At the RPBE on rescaled r2SCAN geometries level, a freestanding 2.96-nm-thick (111)-oriented thin film of Ta (space group Im-3m, cubic) (thickness of 31 atomic planes) (remark: this method missed its lab check on elements' work functions) shows a work function of 3.64 eV.